Calculated properties

Task: estimate the r2SCAN+U result for Co2SrGeO6 in No. 176.
Answer: volume 12.2 Å³ per atom

Task: estimate the r2SCAN+rVV10 result for SnPbCa2TeSe3 in No. 160.
Answer: volume 28.3 Å³ per atom

Task: estimate the r2SCAN meta-GGA result for Be3Pt4Co in No. 123.
Answer: volume 11.9 Å³ per atom

Q: What does r2SCAN+rVV10 give for TaCs9As8I6 in No. 75?
A: The volume is 43.8 Å³ per atom.

Task: estimate the r2SCAN+U+rVV10 result for V2Cu5LiO8 in No. 111.
Answer: volume 11.4 Å³ per atom

Q: What does r2SCAN+rVV10 give for VTi2SiP5 in No. 62?
A: The volume is 13.7 Å³ per atom.

Q: What does r2SCAN meta-GGA give for GeV2S4 in No. 11?
A: The volume is 19.9 Å³ per atom.

Q: What does r2SCAN+rVV10 give for Cu2PF in No. 2?
A: The volume is 13.2 Å³ per atom.